We ran r2SCAN ΔSCF on r2SCAN+rVV10 geometries on a Cl atom (bonded to Ta) of intact adsorbed TaCl5 on bare Ru(0001) (coverage 0.99 per nm²) (remark: not checked against measurements; a charge-transfer final state, so the main line may lie higher) and found that its ΔEB(Cl 2p3/2) + Φ(adsorbate-free surface), relative to the average over 5 Cl bonded to Ta in gaseous TaCl₅ is -3.19 eV and its final-state (screening) part of the Cl 2p3/2 shift (relative to Cl bonded to Ta in gaseous TaCl5, a mean over 5 such atoms, after adding the adsorbate-free surface's work function) is -1.97 eV. When Hf(NH)Br₄* → Hf(HBr)NBr₃* on Hf/N-terminated HfN(100) is calculated with rev-vdW-DF2 (remark: this method missed its lab check; no saddle was found on the path), the barrier along the proposed path, relative to the adsorbed reactant is 2.25 eV. When the Si solute atom at the (111) surface of cubic cobalt (Fm3̄m) (unreconstructed, with the B step (close-packed, with a triangular microfacet), on the vicinal (332) surface with terraces 11.3 Å wide, one Si per 7.3 Å of step, with Si in place of a top-layer Co atom in the terrace's middle) is calculated with GGA-PBEsol, the height h above the ideal (unrelaxed) terrace is 0.00 Å and the d_min(Si-Co) is 2.43 Å. When Al_Ti in rutile titanium dioxide (P4₂/mnm) (net spin 1 μB at charge 0 and 0 μB at charge -1) is calculated with HISS (remark: depends on the cell's size; the host itself traps this carrier about as well; this method missed its lab check), the acceptor level (0/1-) above Ev is 0.88 eV and the acceptor level (0/1-) below Ec is 3.27 eV. We ran r2SCAN+rVV10 on polar Pca2₁ HfO₂ with cation-site fractions of 12.5% Al and 6.25% Mo (stress-free, one quasi-random Hf26Al4Mo2O64 cell, uniform polarization reversal through the tetragonal structure) (remark: not checked against measurements; the tetragonal structure is distorted) and found that its energy difference between the reversed and initial states at fixed dopant positions is -13.1 meV per formula unit and its spontaneous polarisation along c, taken as half the switched charge is 39.0 μC/cm2. We ran RPBE on r2SCAN geometries on Nb_Si in orthorhombic iridium monosilicide (Pnma) (rich limits set by the pure elements or spontaneous vacancies, ignoring other compounds) (remark: not checked against measurements) and found that its dissolution energy of Nb from bulk Nb (Ir-rich) is 0.00 eV and its dissolution energy of Nb from bulk Nb (Si-rich) is 1.33 eV. We ran DD-r2SCAN + one-dimensional multiphonon theory with HSE06 coupling on a Hf_In-Fᵢ pair in monoclinic IGZO (P2/m) (with its cations ordered, on the In site with 6 O neighbours at a mean 2.19 Å, net spin 1 μB at charge +1 and 0 μB at charge 0, in a metastable form at charge +1) (remark: one vibration describes it poorly; from an extrapolated curve; such values missed their lab check badly, and real capture can be far faster) and found that its direct NMP hole capture cross section, 300 K, charge state 0 is 8.9e-15 cm². When an Ca atom inserted into amorphous La₂O₃ (Fermi level at mid-gap) is calculated with r2SCAN+rVV10 on r2SCAN geometries (remark: not checked against measurements; a learned potential made the glass), the preferred charge state is 2 e. We ran RPBE//r2SCAN+rVV10 on the reaction 1/2 O2(g) → O(surface) on initially clean Nb(110) after adsorption of 13.0 O atoms per nm² (0.92 nm² cell) (remark: r2SCAN+rVV10 missed its lab check) and found that its mean differential reaction energy over the range from zero to this coverage is -4.00 eV and its mean ΔE_rxn from 9.8 nm⁻² up to this coverage is -3.35 eV. We ran HSE06 ΔSCF on r2SCAN+rVV10 geometries on a surface O atom (bonded to H and Si, and to Hf of the adsorbate; donating an H bond to O; 2.7 Å below the adsorbate-free surface's top heavy atom; one of 2 alike) beside intact adsorbed HfI4 on amorphous SiO₂ surface with OSiMe3 and OH densities of 2.1 and 2.1 nm⁻², respectively (coverage 0.69 per nm²) (remark: its lab check passed, but had no case like this; one small patch, and a learned potential made the glass; the surface is metastable, as it has a lower form) and found that its EB(O 1s) (adsorbate-free surface E_vac = 0, calibrated to one experimental line) is 538.04 eV and its oxygen 1s core-electron binding energy shift (ΔCEBE) from the same level in the substrate is 0.50 eV. We ran r2SCAN ΔSCF on an In atom (with a share of the trapped electrons; neighbours O at 2.16, 2.21, 2.21 and 2.35 Å; nearest metal In at 3.00 Å; 1.96 Å from the defect) at an O vacancy (charge 0; the missing O was bonded to 4 In; nearest metals In at 1.7 Å, In at 2.0 Å, In at 2.5 Å, In at 2.9 Å and Zn at 3.7 Å) in amorphous In-Ga-Zn oxide (In:Ga:Zn = 10:1:1) (remark: not checked against measurements; a learned potential made the glass) and found that its In 3d core-level binding energy shift relative to the In average in the defect-free film is -0.19 eV. When an In atom (bonded to 6 O; 3.77 Å from the defect) at interstitial H (charge -1; as H on metal; nearest metals Zn at 1.7 Å, In at 1.8 Å, Zn at 2.8 Å, Ga at 3.1 Å and In at 3.2 Å) in amorphous multicomponent oxide with In, Ga and Zn cations in a mole ratio of 3:1:1 is calculated with LAK on r2SCAN geometries (remark: such values missed their lab check, which had only other elements; a learned potential made the glass; usually not the lowest form at this charge), the ¹¹⁵In quadrupolar coupling constant C_Q is -123 MHz. When a freestanding [110]-oriented nanowire, 0.79 nm in diameter, of tetragonal Al₃Hf (I4/mmm) (D022 structure, 16 atoms per repeat, as Al12Hf4) is calculated with RPBE on rescaled r2SCAN geometries (remark: not checked against measurements; run without spin, though it may be magnetic), the E − E_bulk per atom at 0 K is 0.853 eV per atom and the energy relative to bulk, normalised to the nominal surface area (T = 0 K) is 1.55 J/m². We ran r2SCAN ΔSCF on r2SCAN+rVV10 geometries on an N atom (in C8H24N4Ta; bonded to 2 C and Ta, and to W of the surface; one of 3 alike) of the adsorbed product of the step Ta(NMe2)5 → Ta(NMe2)4* + NMe2* on adsorbate-free W(110) (coverage 0.88 per nm²) (remark: not checked against measurements; the product may have lower forms) and found that its core-level N 1s binding-energy shift (relative to N bonded to 2 C and Ta in gaseous Ta(NMe2)5, a mean over 5 such atoms, after adding the adsorbate-free surface's work function) is 1.23 eV, its initial-state part of the N 1s shift (relative to N bonded to 2 C and Ta in gaseous Ta(NMe2)5, a mean over 5 such atoms, after adding the adsorbate-free surface's work function) is 3.25 eV and its final-state (screening) part of the N 1s shift (relative to N bonded to 2 C and Ta in gaseous Ta(NMe2)5, a mean over 5 such atoms, after adding the adsorbate-free surface's work function) is -2.02 eV. When one Ag adatom on strained Au(111) (εxx = εyy = +1.5%) is calculated with transition-state theory on RPBE with r2SCAN+rVV10's prefactor (remark: not checked against measurements; only a scale, as the barrier is under 3 kT), the single-path hopping rate in the most favorable direction at 100 °C is 1.5e+11 s⁻¹, the single-path hopping rate in the most favorable direction at 250 °C is 2.9e+11 s⁻¹ and the single-path hopping rate in the most favorable direction at 400 °C is 4.4e+11 s⁻¹. When a tin adatom on zirconium (0001) is calculated with r2SCAN+rVV10 (remark: this method missed its lab check on metal adatoms; the slab's magnetism may be an artefact), the ΔE_ads from the free atom (negative = exothermic) is -4.396 eV.